Calculated properties

| Compound | Symmetry | Case | Functional | Remark | Result |
|---|---|---|---|---|---|
| Co3PtRh | R3m | - | MACE-MPA-0 (machine-learned potential) | - | bulk modulus B0 212 GPa |
| Ag2Br6NaSb | R3 | neutral silver vacancy (site 2 of 2), 30 atoms/cell | TASK | doubtful: the moment doesn't fit the electron count, so bands are partly filled on this k-mesh | net magnetic moment of the simulation cell (spin only) 0.789 Bohr magnetons; highest spin moment of any atom 0.097 Bohr magnetons |
| ordered In0.5Al0.5P0.5As0.5 | Pmm2 | (010) face, 10.2 Å thick film | TASK | - | calculated Eg (direct) 2.225 eV |
| Ag2SnZn2 | P4/mbm | (100) face, 11.8 Å thick film | HSE12s | - | calculated bandgap energy 0.00 eV |
| Mg5Zn | R32 | - | r²SCAN | - | calculated bandgap energy 0.00 eV |
| ordered SrSnZn0.5Cd0.5Sb2 | Cm | - | PET-OMat-S (machine-learned potential) | - | formation enthalpy -0.41 eV/atom |
| Pb7S3SeTe3 | Cm | neutral tellurium vacancy (site 1 of 3), 42 atoms/cell | DD-RSH-CAM | - | calculated largest spacing between adjacent energy levels near the Fermi level 0.344 eV; calculated energy gap between occupied and unoccupied states 0.295 eV |
| CaRh6As4 | P-6m2 | Bi substituting for As (9-fold site), 1 in 12 | GGA-PBEsol | - | mean density of states in a window of roughly ±0.4 eV centred on EF 0.480 states/eV per atom |
| O12V5 | P1 | neutral oxygen vacancy (site 8 of 12), 34 atoms/cell | PBEsol+DMFT | - | largest paramagnetic-state d-shell local moment at long times 0.928 Bohr magnetons; largest instantaneous d-electron local moment 1.607 Bohr magnetons |
| CGe3Te4Y8 | R-3m | neutral yttrium self-interstitial, 32 atoms/cell | HSE | doubtful: the moment doesn't fit the electron count, so bands are partly filled on this k-mesh | calculated energy gap between occupied and unoccupied states 0.000 eV; net magnetic moment of the simulation cell (spin only) 1.25 Bohr magnetons; highest spin moment of any atom 0.164 Bohr magnetons |
| Ga3RhSr | I4mm | (100) face, 10.8 Å thick film | rev-vdW-DF2 | doubtful: it includes the strain energy of another functional's geometry | surface formation energy 1.02 J/m2 |
| CoPtTiW | Pmmm | neutral platinum vacancy, 32-atom cell, chemical potentials of the pure elements | N12 | doubtful: it includes the strain energy of another functional's geometry | energy of formation 3.98 eV |
| NiSi | - | (001) surface slab, ≈8 Å thick, Ni → Pd substitution at the outermost Ni sites | GGA-PBEsol | - | average nearest-neighbor distance 2.280 Å; thickness excluding van der Waals radii 7.298 Å; distance from a substituted site to the nearest host atom in the film 2.404 Å |
| ordered In0.5Ga0.5Se | Pmma | two-dimensional structure, 1-layer slab | r2SCAN+D4 | - | hole conductivity effective mass (directional harmonic mean) 3.620 m₀ |
| Ag2Ga4La3 | C2/m | (010) face, 9.2 Å thick film | PET-OMat-S (machine-learned potential) | - | surface formation energy 0.94 J/m2 |
| BiCaIO2 | Cmcm | - | SevenNet-l3i5 (machine-learned potential) | - | average volume per atom 22.3 Å3/atom |
| AlNNiSc | P4/nmm | (100) face, 8.3 Å thick film | r²SCAN | - | mean density of states in a window of roughly ±0.2 eV centred on EF 0.503 states/eV per atom |
| FeRh2Se4 | P-1 | substitutional chromium impurity at the iron site, 1 out of 4 | HSE | doubtful: it includes the strain energy of another functional's geometry | substitution energy -2.07 eV |
| ordered Hf0.8Zr0.2Co | P4/mmm | (101) face, 9.2 Å thick film | r2SCAN+rVV10 | - | work function 4.02 eV |
| CdHgTe2 | Pm | neutral Cd vacancy (site 1 of 3), 24-atom cell, from the pure elements | MS0 | doubtful: it includes the strain energy of another functional's geometry | energy of formation 2.50 eV |
| C2FeSc2 | C2/m | - | r²SCAN | - | mean density of states in a window of roughly ±0.2 eV centred on EF 0.466 states/eV per atom; spin polarization near the Fermi level -27.57 %; highest spin moment of any atom 1.803 Bohr magnetons |
| Cr3Si-type Mo3Pt | - | substitutional vanadium impurity at the molybdenum site, 1 out of 24 | r2SCAN+SOC | doubtful: it includes the strain energy of another functional's geometry | substitution energy -0.53 eV |
| Sc4SbTe3 | I4/mmm | (100) surface, 11.6 Å film | LDA | doubtful: it includes the strain energy of another functional's geometry | surface formation energy 0.57 J/m2 |
| Ag8Au3 | C2/m | (100) face, 13.1 Å thick film | HISS | - | work function 4.21 eV |
| K2Ag2ZrTe4 | C222 | Nb substituting for Zr, 1 in 4 | r²SCAN | - | net magnetic moment of the simulation cell (spin only) 1 Bohr magnetons; highest spin moment of any atom 0.726 Bohr magnetons |
| Ag2Cu3 | P4/mmm | (100) face, 6.9 Å thick film | GGA-PBEsol | - | work function 4.35 eV |
| Hf6CoZn2 | P-62m | - | BLYP | - | mean density of states in a window of roughly ±0.4 eV centred on EF 1.128 states/eV per atom |
| S4Se2SnW2 | - | neutral tin antisite on the selenium site (8-fold site) in a sheet, 27 atoms/cell | LDA | doubtful | electron affinity (EA) 5.19 eV |
| KN3 | R-3m | (11-20) surface, 10.3 Å film | PBEsol+D3(BJ) | - | VBM depth below vacuum 4.79 eV |
| ScTeY | P4/nmm | (100) face, 8.4 Å thick film | r²SCAN | - | calculated bandgap energy 0.00 eV |
| InSbSe3 | - | two-dimensional structure | GGA-PBEsol | doubtful | VBM depth below vacuum 5.30 eV |
| Ca2MgSr2 | I4/mmm | (110) face, 5.9 Å thick film | HSE | - | work function 2.59 eV |